CsSnICl<sub>2</sub> [No. 8] / HSE06 / ΔE<sub>f</sub> -1.3 eV atom⁻¹
Cs<sub>3</sub>Mo<sub>2</sub>Cl<sub>9</sub> [No. 194] / r2SCAN+U+rVV10 / mass per unit volume 3.70 g/cm3 / decomposition energy ΔE<sub>d</sub> (compound minus competing phases) -88 meV per atom
K2S [P63/mmc] / HSEsol / ΔE<sub>f</sub> -1.1 eV atom⁻¹; vs experiment: K2S (Fm-3m): formation enthalpy -91 kcal/mol (298 K)
MgNiGe [P4/nmm] / r2SCAN+rVV10 / net magnetization 0.0 μB per atom